Simulation summary

ThHg$_2$, film, in (11-20) orientation,, t ≈ 7 Å, outermost Hg atoms replaced with In; r2SCAN+SOC; calculated E$_{gap}$ 0.00 eV